clean Ru(0001) vs. amorphous HfO2 with 6.7 OH/nm², initial uptake of (cyclopentadienyl)tris(dimethylamido)hafnium after the inhibitor bis(dimethylamino)dimethylsilane (100 Pa; a layer with a one-molecule gap in each cell wherever it stays), precursor partial pressure 10 Pa by transition-state theory on r²SCAN+rVV10 (no better than guessing on published processes) (remark: this method missed its lab check on sticking probabilities; first steps on ideal surfaces, not a film's selectivity; one patch of a glass that a learned potential made; this approach missed its lab check on selectivity; uptake on HfO2 is rough; uptake on Ru(0001) may be too high) → log10 of the uptake rate on Ru(0001) over that on HfO2 (150 °C) 0.8, log10 of the uptake rate on Ru(0001) over that on HfO2 (250 °C) 2.7, log10 of the uptake rate on Ru(0001) over that on HfO2 (350 °C) 3.8